Crystal & Case & Method & Remark & Result \\
\hline
N adsorbed on clean Cu(111), coverage 13.7 nm⁻² & reaction NH3(g) → N(surface) + 3/2 H2(g), 0.66 nm² cell & RPBE//r2SCAN+rVV10 & r2SCAN+rVV10 missed its lab check; a rebuilt layer, which a real surface needn't reach & mean energy of reaction for building up this coverage from zero 2.33 eV \\
F adsorbed on clean Al(100), coverage 25.1 nm⁻² & reaction 1/2 F2(g) → F(surface), 1.27 nm² cell & rev-vdW-DF2//r2SCAN+rVV10 & r2SCAN+rVV10 missed its lab check; a rebuilt layer, which a real surface needn't reach & mean energy of reaction for building up this coverage from zero -4.73 eV; average reaction energy from 18.9 per nm² to this coverage -5.04 eV \\
rearranged, initially bare monoclinic HfO$_{2}$(001) surface at an adsorbed HF coverage of 11.4 nm⁻² & reaction HF(g) → HF(surface, split or whole), 1.05 nm² cell & r2SCAN+rVV10 & not checked against measurements; a rebuilt layer, which a real surface needn't reach & mean energy of reaction for building up this coverage from zero -1.85 eV; average reaction energy from 8.5 per nm² to this coverage -1.34 eV \\
Si(100) 2×1 with both atoms of every dimer bearing one H, and F in place of 0.8 H per nm² & reaction H(surface) + HF(g) → F(surface) + H2(g), 1.18 nm² cell & r2SCAN+rVV10 & this method missed its lab check on metals & mean energy of reaction for building up this coverage from zero -1.02 eV \\